Computed values

According to RPBE//rev-vdW-DF2, the reaction WF6(g) + 3/2 N2H4(g) → W(s) + 3/2 N2(g) + 6 HF(g) (remark: this method missed its lab check, putting depositions too far uphill) has a ZPE-uncorrected reaction energy (electronic energies only) of 1.88 eV, a Gibbs free energy of reaction at 200 °C and 1 bar partial pressure of each gas of -1.83 eV, a Gibbs free energy of reaction at 300 °C and 1 bar partial pressure of each gas of -2.53 eV and a Gibbs free energy of reaction at 400 °C and 1 bar partial pressure of each gas of -3.23 eV.
At the DFT-HSE06 level, a vanadium-on-La substitution in hexagonal La2O3 (space group P-3m1) (total spin moment of 0 μB in the +2 charge state and 1 μB in the +1 charge state) (remark: the host also self-traps holes; such values missed their lab check) shows a FWHM at 0 K of the luminescence from hole capture by a centre of charge +1 of 0.53 eV.
At the DFT-HSE06 level, a Mg-on-Zn substitution adjacent to a Cu-on-Zn substitution in ZnO (charge +1, spin 1, about C1 symmetry, nucleus: O with 1 Cu at 1.89 Å and 3 Zn at 2.03 to 2.04 Å, 1.89 Å from the atom with the most spin) shows a local p-channel spin population (PAW-sphere projection) of 0.234 electrons.
At the DD-r²SCAN level, an O interstitial defect adjacent to Si on the C site in 4H-SiC (space group P63mc) (most favourable atomic arrangement for each defect charge) (remark: not checked against measurements) shows a ΔV_rel (q = -2, EF = EV) of 24.7 Å3, a relaxation volume at charge -2, Fermi level at the bottom of the conduction band of 23.7 Å3, a linear strain dependence of the formation energy under in-plane biaxial tension on (001), defect charge -2, Fermi level pinned at the valence band edge of -540 meV/%, a strain sensitivity of the defect formation energy under [100] uniaxial tensile stress, signed minimum over orientations (q = -2, Fermi level at VBM) of -217 meV/% and a formation energy change per unit tensile strain under [100] uniaxial stress, highest value over orientations, q = -2, EF at the valence band maximum of -215 meV/%.
According to r²SCAN on r²SCAN+rVV10 geometries, a surface Cl atom (bonded to Ge, and to Al of the adsorbate; 0.1 Å above the adsorbate-free surface's top heavy atom) beside reacted AlMe2Cl (split into CH3AlCl2 (with Cl from the slab, on Cl) and CH3 (on Si)) on Si0.5Ge0.5(100)-(2×1), with one Cl on each dimer atom (coverage 0.82 per nm²) (remark: one random arrangement of the alloy; other products may be lower) has a ground-state Bader charge of Cl of -0.63 e and an atoms-in-molecules (AIM) charge on Cl with the core vacancy present and its charge counted of -0.01 e.
According to DFT-PBEsol, the [1-12] step on the (110) surface of Rh (space group Fm-3m) (unreconstructed monolayer-high step modeled by a (11 9 -1) vicinal slab with 10.9 Å terraces, at the Rh site having 8 neighbors within a radius of 3.20 Å) has an atomic shift from the bulk-truncated position perpendicular to the vicinal plane (positive toward the vacuum) of -0.07 Å, an average change from bulk in the lengths of bonds to neighboring atoms of -1.4 % and a centroid of the occupied d-projected DOS with respect to EF of -2.52 eV.
At the r²SCAN+rVV10 level, the reaction Si-C + HCl → Si-Cl + H-C of one molecule with one Si-C bond in hydrogenated amorphous silicon carbonitride (SiCN:H) with 21% H (modelled as Si46N32C26H28) (at one 1.94 Å bond picked for a low transition state, with the attacked Si bonded to 2 N and 2 C, and the leaving C to 4 Si at angles of 85°, 91° and 134° to the bond, with the molecule beside it, before it reacts) (remark: the glass is a bond-switching model) shows a QTAIM charge of the attacked Si center of 2.92 e, a Bader charge on the leaving C atom of -2.85 e, a QTAIM charge of the molecule's Cl atom of -0.49 e and a QTAIM charge of the transferred H atom of 0.40 e.
According to DD-r²SCAN, a H interstitial defect adjacent to Ga on the As site in GaAs (total spin moment of 1 μB in the 0 charge state and 0 μB in the -1 charge state) has a generalized coordinate change ΔQ, charge states 0/-1 of 2.25 amu^½ Å and a largest atomic displacement between the 0 and -1 charge states of 0.11 Å.
According to optB88-vdW//rev-vdW-DF2, chd adsorbed on Al/Ru-terminated RuAl(110) (chd: 1,3-cyclohexadiene) (remark: the same calculation in rev-vdW-DF2 missed its lab check) has an E_ads (negative if bound) of -2.00 eV and a formation energy ΔEf with respect to gaseous CH4 and H2 of 4.50 eV.
At the transition-state theory on RPBE//r²SCAN+rVV10 level, the etch step (*N)3SiF + HF(g) + HF(g) → (*N)2SiF2 + *NH + HF(g) (HF breaking the Si-N back bond, with a second HF as the proton's relay) on amorphous Si3N4 with 4.3 NH2 and 4.3 NH per nm² (at the Si that starts bonded to F at 1.61, N at 1.74, N at 1.74 and N at 1.75 Å, whose 1.74 Å bond breaks, 1.16 nm² cell) (remark: r2SCAN+rVV10 missed its lab check on barriers; a barrierless path may exist; a higher saddle may lie on the way; a lower path may exist; a proton is already shared or passed in the adsorbed state; its edge-sharing tetrahedra may be unusually reactive; one patch of a glass that a learned potential made; one site of one small amorphous model; the surface is metastable, as it has a lower form) shows a log base 10 of the per-second reaction rate constant of the adsorbed species at 25 °C of -24.6, a log base 10 of the per-second reaction rate constant of the adsorbed species at 250 °C of -8.4 and a log base 10 of the per-second reaction rate constant of the adsorbed species at 600 °C of 0.3.
According to HSE06 ΔSCF, an added P atom (bonded to 3 C at 1.89 Å; 0.6 Å into the 4H-SiC from the interface at the Si face (0001) of 4H-SiC) at a C dangling bond (backed by three C, a C on a Si site of the top layer) with P in place of the C (charge 0; 0.6 Å into the 4H-SiC from the interface at the Si face (0001) of 4H-SiC) in a stack of SiO2 on the polar faces of 4H-SiC (model 4) (remark: atoms' shifts narrowly missed their lab check; one small model of the interface) has a P 2p3/2 CEBE (zero at EV of 4H-SiC, scale calibrated to one measured line) of 128.58 eV.
According to r²SCAN ΔSCF on r²SCAN+rVV10 geometries, a C atom (bonded to 3 H and O) of intact adsorbed Hf(MeCp)2Me(OMe) on OH-terminated m-ZrO2(-111) (4.5 bridging OH nm⁻²) (surface coverage 0.75 nm⁻²) (remark: not checked against measurements) has a core-level C 1s binding-energy shift (relative to C bonded to 3 H and O in gaseous Hf(MeCp)2Me(OMe)) of -1.00 eV, an initial-state part of the C 1s shift (relative to C bonded to 3 H and O in gaseous Hf(MeCp)2Me(OMe)) of 0.22 eV and a final-state (screening) part of the C 1s shift (relative to C bonded to 3 H and O in gaseous Hf(MeCp)2Me(OMe)) of -1.22 eV.
At the RPBE//r²SCAN+rVV10 level, the reaction SiH2CH3* → SiH(CH3)* + H* (decomposition of an adsorbed fragment; the group's H moves to a surface Ge atom that is two bonds from its site, and its Si atom bonds to a surface Ge atom that is two bonds from its site) at the two atoms of one dimer (Ge-SiH2CH3 and Ge-H) on otherwise clean Ge(001)-(2×1) surface (2.56 nm² simulation cell) (remark: r2SCAN+rVV10 missed its lab check on barriers; may be too high, as neighbouring dimers tilt alike at a saddle) shows a highest minimum-to-saddle barrier of 1.11 eV and a reverse barrier (largest rise from a minimum to a saddle) of 0.83 eV.
According to rev-vdW-DF2, the ligand dissociation step on Ru(0001) (BH2OC(CF3)(CHC(CF3)(O))* → hfac* + BH2*) (hfac: hexafluoroacetylacetonate) (remark: this method missed its lab check; a lower, chelated state may have been missed) has an ETS − EIS, with the adsorbed reactant as initial state of 0.72 eV.
At the DFT-r2SCAN level, an O atom (bonded to 2 In and 2 Zn; 3.42 Å from the defect) at an O vacancy holding two H (charge 0; as two H on metals; the missing O was bonded to 3 In and 1 Ga; nearest metals Ga at 1.9 Å, In at 2.3 Å, In at 2.4 Å, In at 2.8 Å and Zn at 3.3 Å) in underdense amorphous InGaZnO4 of density 5.53 g/cm³ (remark: such values missed their lab check; a learned potential made the glass; includes a lasting rearrangement of the glass) shows a ¹⁷O quadrupole coupling constant (C_Q) of 2.66 MHz and an EFG asymmetry parameter η of 0.80.
According to RPBE//rev-vdW-DF2, an adlayer of CHC on the Al-terminated (110) facet of ZrAl3 in the D0₂₃ structure (periodic surface cell of 1.47 square nanometres) (remark: not checked against measurements; the surface itself rearranges) has a mean reaction energy per adsorbate for forming the adlayer from CH4(g) and H2(g), at 5.4 nm⁻² of 3.68 eV, a mean reaction energy per adsorbate for forming the adlayer from CH4(g) and H2(g), at 6.8 nm⁻² of 3.76 eV, a mean reaction energy per adsorbate for forming the adlayer from CH4(g) and H2(g), at 8.2 nm⁻² of 3.87 eV and a mean reaction energy per adsorbate for forming the adlayer from CH4(g) and H2(g), at 11.6 nm⁻² of 4.10 eV.